PBEsol predicts that Cl on the O site (ClO) (site 2 of 2) in orthorhombic SnSiO₄ (space group C222₁) (12.5% Cl doping) has a total magnetization of the cell of 1 μB.
PBEsol predicts that a neutral F vacancy (VF) (site 1 of 3) in orthorhombic Mg₃FeF₈ (space group Cmmm) (24-atom supercell) has a total magnetization of the cell of 7 μB and a maximum spin magnetic moment on a single atom of 3.600 μB.
r²SCAN predicts that a neutral Ti vacancy (VTi) (site 1 of 2) in rhombohedral BaSrTi₂O₆ (space group R3m) (30-atom supercell) has a total magnetization of the cell of 4 μB and a maximum spin magnetic moment on a single atom of 0.803 μB.
vdW-DF-cx gives a neutral W vacancy in WMoS2Se2 (space group P-6m2) (24-atom cell) (remark: doubtful: the moment doesn't fit the electron count, so bands are partly filled on this k-mesh) a total magnetization of the cell of 0.625 μB and a maximum spin magnetic moment on a single atom of 0.092 μB.
PBE predicts that Sn on the N site (SnN) in β-GaN (on 1 of 27 sublattice sites) (remark: doubtful: the moment doesn't fit the electron count, so bands are partly filled on this k-mesh) has a total magnetization of the cell of 0.852 μB and a maximum spin magnetic moment on a single atom of 0.233 μB.
PBE predicts that a neutral Mo vacancy (VMo) (next to 6 Se) in a sheet of WMo₂S₂Se₄ (27-atom supercell) (remark: doubtful: the moment doesn't fit the electron count, so bands are partly filled on this k-mesh) has a total magnetization of the cell of 1.794 μB and a maximum spin magnetic moment on a single atom of 0.209 μB.
PBE predicts that a neutral O vacancy (VO) (site 3 of 3) in Ruddlesden–Popper Sr₃Ti₂O₇ (space group I4/mmm) (24-atom supercell) (remark: doubtful) has a total magnetization of the cell of 0.368 μB and a maximum spin magnetic moment on a single atom of 0.052 μB.
PBEsol gives Ga on the Al site (GaAl) (site 5 of 6) in orthorhombic Ti₂CoAl₃ (space group Pmm2) (8.33% Ga doping) (remark: doubtful: differences from other cells or methods may come from unequal k-meshes, smearings or other settings) a total magnetization of the cell of 1.426 μB and a maximum spin magnetic moment on a single atom of 0.555 μB.
WC gives Se on the Cl site (SeCl) in CdCl2-type NiCl₂ (12.5% Se-doped, under -2% (0001) epitaxial strain) a total magnetization of the cell of 6.996 μB and a maximum spin magnetic moment on a single atom of 1.429 μB.
PBE predicts that a neutral N vacancy (site 1 of 4) in GaAlN2 (space group Cm) (under -3.6% of biaxial strain in the (100) plane ({0001} on the underlying hexagonal axes), 32-atom cell) (remark: doubtful: the moment doesn't fit the electron count, so bands are partly filled on this k-mesh) has a total magnetization of the cell of 0.540 μB and a maximum spin magnetic moment on a single atom of 0.030 μB.
PBEsol predicts that Ge on the Sb site (GeSb) in rhombohedral K₅CuSb₂ (space group R3̄m) ((0001) biaxial strain ε_∥ = +1.2% (ordered-cell indexing), 1 of 8 sublattice sites) has a total magnetization of the cell of 1 μB and a maximum spin magnetic moment on a single atom of 0.111 μB.
PBE+D3 predicts that a neutral Rb vacancy (VRb) in rhombohedral RbKH₂ (space group R3̄m) (28-atom supercell) has a total magnetization of the cell of 1 μB and a maximum spin magnetic moment on a single atom of 0.089 μB.
PBEsol gives a neutral Ba vacancy in BaSnO3 (space group Cmmm) (under -1.2% of biaxial strain in the (110) plane, 30-atom cell) (remark: doubtful: the moment doesn't fit the electron count, so bands are partly filled on this k-mesh) a total magnetization of the cell of 0.964 μB and a maximum spin magnetic moment on a single atom of 0.063 μB.
PBE+D3 gives a neutral As vacancy (VAs) (site 5 of 8) in triclinic Al₃Ga₅As₈ (space group P1) (32-atom supercell) (remark: doubtful) a total magnetization of the cell of 0.442 μB and a maximum spin magnetic moment on a single atom of 0.086 μB.
r²SCAN gives Sb on the Hf site (SbHf) in monoclinic HfGeO₄ (space group C2/c) (on 1 of 4 sublattice sites) (remark: doubtful: the moment doesn't fit the electron count, so bands are partly filled on this k-mesh) a total magnetization of the cell of 0.780 μB and a maximum spin magnetic moment on a single atom of 0.229 μB.
LDA gives P on the Se site (PSe) (next to 3 Sc) in trigonal Pb₂Sc₂Se₅ (space group P3̄m1) (on 1 of 20 sublattice sites) (remark: doubtful: the moment doesn't fit the electron count, so bands are partly filled on this k-mesh) a total magnetization of the cell of 0.778 μB and a maximum spin magnetic moment on a single atom of 0.474 μB.
WC predicts that N substituting for O (next to 1 W) in WMoO6 (space group P4mm) (1 in 24) has a total magnetization of the cell of 1 μB and a maximum spin magnetic moment on a single atom of 0.501 μB.
r²SCAN predicts that a neutral N vacancy (VN) (site 4 of 8) in monoclinic SiGe₅N₈ (space group Pm) (28-atom supercell) (remark: doubtful) has a total magnetization of the cell of 0.500 μB and a maximum spin magnetic moment on a single atom of 0.155 μB.
revPBE predicts that a neutral Al vacancy (VAl) (site 2 of 2) in monoclinic ScGaAl₂O₆ (space group Cm) (30-atom supercell) has a total magnetization of the cell of 3 μB and a maximum spin magnetic moment on a single atom of 0.442 μB.
LDA predicts that Cl substituting for Se (site 3 of 4) in Hf3ZrSe8 (space group P-3m1) (1 in 24) (remark: doubtful) has a total magnetization of the cell of 0.403 μB and a maximum spin magnetic moment on a single atom of 0.066 μB.
HSE06 predicts that In on the W site (InW) in rhombohedral WS₂ (on 1 of 16 sublattice sites) (remark: doubtful) has a total magnetization of the cell of 1 μB.
r²SCAN predicts that a neutral Mg vacancy (VMg) (site 3 of 3) in monoclinic Mg₃Zn₅S₈ (space group Pm) (32-atom supercell) (remark: doubtful: two programs disagree under PBEsol) has a total magnetization of the cell of 1.999 μB.
r²SCAN gives a neutral H interstitial defect (Hᵢ) in monoclinic Mg₆CdZnO₈ (space group P2/m) (32-atom supercell) a total magnetization of the cell of 0.907 μB and a maximum spin magnetic moment on a single atom of 0.165 μB.
RPBE predicts that a neutral Si vacancy (VSi) (site 1 of 2) in monoclinic GeSi₃O₈ (space group C2) (24-atom supercell) has a total magnetization of the cell of 4 μB and a maximum spin magnetic moment on a single atom of 0.766 μB.
PBE gives As on the Te site (AsTe) in rhombohedral Pb₂STe (space group R3̄m) (14.3% As doping) (remark: doubtful) a total magnetization of the cell of 0.271 μB and a maximum spin magnetic moment on a single atom of 0.038 μB.
PBEsol predicts that F on the O site (FO) (site 1 of 4) in monoclinic ZrTiO₄ (space group C2/m) (on 1 of 24 sublattice sites) (remark: doubtful) has a total magnetization of the cell of 0.067 μB and a maximum spin magnetic moment on a single atom of 0.019 μB.
PBEsol predicts that Ge on the Ga site (GeGa) (3-fold site) in tetragonal FeGa₃ (space group P4₂/mnm) (8.33% Ge doping) has a total magnetization of the cell of 0.949 μB and a maximum spin magnetic moment on a single atom of 0.296 μB.
r²SCAN predicts that N substituting for O in xenotime YPO4 (space group I41/amd) (1 in 24) has a total magnetization of the cell of 1 μB and a maximum spin magnetic moment on a single atom of 0.494 μB.
r²SCAN gives As substituting for Se in Mg2CdSe2S (space group Cmc21) (8.33% As) a total magnetization of the cell of 0.997 μB and a maximum spin magnetic moment on a single atom of 0.328 μB.
revPBE gives Ru on the Fe site (RuFe) in cubic SrFe₄Sb₁₂ (space group Im3̄) (25% Ru doping) a total magnetization of the cell of 1.968 μB and a maximum spin magnetic moment on a single atom of 0.874 μB.
r²SCAN gives a neutral N vacancy (VN) (next to 1 Ge and 2 Si) in tetragonal GeSi₅N₈ (space group I4̄) (28-atom supercell) a total magnetization of the cell of 1 μB and a maximum spin magnetic moment on a single atom of 0.177 μB.
PBE gives Fe on the Ge site (FeGe) in a sheet of MgGeBr₆ (on 1 of 4 sublattice sites) a total magnetization of the cell of 2 μB and a maximum spin magnetic moment on a single atom of 1.897 μB.